First-principles data

At the r2SCAN+rVV10 level, a surface O atom (bonded to 2 Zn, and to Hf of the adsorbate; 0.6 Å above the adsorbate-free surface's top heavy atom) beside the adsorbed product of the step Hf(NEtMe)4 → Hf(NEtMe)3* + NEtMe* on ZnO(10-10) (wurtzite, clean surface) (at a coverage of 0.75/nm²) (remark: the product may have lower forms) shows a shortest bond length O-Zn of 2.04 Å, a longest bond length O-Zn of 2.11 Å and a bond length O-Hf (to the adsorbate) of 1.96 Å.